Crystal	Space group	Method	V$_{zz}$(Cu) [×10²¹ V/m²]	Quadrupole asymmetry parameter for copper	Modulus of the copper nuclear quadrupole coupling e²Qq/h [MHz]	Maximum copper nuclear quadrupole resonance (NQR) frequency [MHz]	V$_{zz}$(Bi) [×10²¹ V/m²]	Quadrupole asymmetry parameter for bismuth
Zr6CuBi2	P-62m	r²SCAN	-0.33	0.00	1.76	0.880	7.85	0.00